Computed values

Calculations on an In atom (neighbours O at 2.08, 2.12, 2.18, 2.19 and 2.24 Å; nearest metal Zn at 3.24 Å; 4.14 Å from the defect) at an O vacancy (charge +1; the missing O was bonded to 2 In, 1 Ga and 1 Zn; nearest metals In at 1.8 Å, In at 2.1 Å, Ga at 2.1 Å, Zn at 2.7 Å and In at 3.1 Å) in glassy InGaZnO4 with HSE06 on r2SCAN geometries (remark: not checked against measurements; a learned potential made the glass; this method's Ga and In couplings were 30 to 70% too small in two measured radicals; the isotropic part lacks core polarization) yield an isotropic ¹¹⁵In hyperfine coupling of 76.7 MHz, a principal ¹¹⁵In hyperfine value (smallest in size) of 75.7 MHz, a principal ¹¹⁵In hyperfine value (middle in size) of 76.1 MHz and a principal ¹¹⁵In hyperfine value (largest in size) of 78.4 MHz.
Calculations on the H-vacancy pair (H_i–Va_O) in α-quartz silica [#154] (charge 0, spin 1/2, about C1 symmetry, nucleus: O with 2 Si at 1.61 Å, 3.85 Å from the atom with the most spin) with r2SCAN on HSE06 geometries (remark: this charge is never the stable one) yield a quadrupole coupling eQVzz/h of ¹⁷O of -5.09 MHz and a net spin on the atom (in its Voronoi cell) of 0.007 electrons.